First-principles data

## Tl2SrSnCl6 [R3, rhombohedral]
r2SCAN+rVV10 results
energy spacing of the two uppermost valence bands: 0.66 eV

## pyrite-type ZnSe2 [Pa-3]
r²SCAN results
energy spacing of the two uppermost valence bands: 0.00 eV

## K3IrO3 [P6_3/mmc, hexagonal]
r²SCAN results
energy spacing of the two uppermost valence bands: 0.00 eV

## Cs2Ga2Sb2O7 [P-3m1, trigonal]
r²SCAN results
energy spacing of the two uppermost valence bands: 0.00 eV

## RbGe2SiP3 [Pmc2_1, orthorhombic]
r2SCAN+rVV10 results
energy spacing of the two uppermost valence bands: 0.00 eV

## NaY3F10 [Fm-3m, cubic]
r²SCAN results
energy spacing of the two uppermost valence bands: 0.00 eV